1. TaO2F in #187: DFT (r2SCAN) bulk modulus 112 GPa [observed: TaO2F (Pm-3m): bulk modulus 36 GPa]
2. Ag2Ba8As2Se3S(201) slab in #115: DFT (r2SCAN) surface energy 0.39 J/m²
3. Hg3O2F2 in #135: DFT (r2SCAN) density 8.76 g/cm³, energy above competing phases 109 meV/atom, cohesive energy 2.09 eV/atom
4. BeWO4 in P6422: hybrid DFT (HSE06) energy of formation -2.36 eV per atom
5. MnLaSi3 in #107: SCAN density 5.17 g/cm³, states at Fermi level 0.54 per eV per atom
6. SiS2 in #72, point defect B_{Si}: derived from HSE06, and from the study of a defect (r2SCAN+rVV10, against HSE06's band edges, with one trapped carrier's self-interaction removed) distance of the dopant's acceptor level from the nearer band edge 1.47 eV
7. Cr3Fe2O12 in #2: r2SCAN+U largest atomic moment 3.93 μB, magnetisation 0.00 T, lead of parallel spins over the best other order -8 meV per magnetic atom
8. La4Sc4PS10Cl in P1: DFT (r2SCAN) bulk modulus 74 GPa
9. Mo3Au2Si4 in I4/mmm: DFT (r2SCAN) density 10.06 g/cm³, cohesive energy 4.90 eV/atom, states at Fermi level 0.579 per eV per atom
10. BeSiAs2 in P-4m2: r2SCAN+rVV10 density 4.14 g/cm³, energy above competing phases 7 meV/atom, cohesive energy 4.00 eV/atom
11. Bi2SrO4 in #55: r2SCAN+rVV10 net moment 0.00 μB per atom
12. Sn6PdPr2(130) slab in #65: DFT (r2SCAN) work function 4.24 eV
13. PtIrNi2 in #166: DFT (r2SCAN) largest atomic moment 0.98 μB, magnetisation 0.00 T, size of the spin polarisation at Fermi level 0.00 %, lead of parallel spins over the best other order -5 meV per magnetic atom
14. Sn3Ge20 in Pm-3n: r2SCAN+rVV10 shear modulus 38 GPa, Young's modulus 95 GPa
15. HfCo2Si in #63: DFT (r2SCAN) energy of formation -0.59 eV per atom
16. CuN2AsF6 in #14: hybrid DFT (HSE06) computed band gap 4.43 eV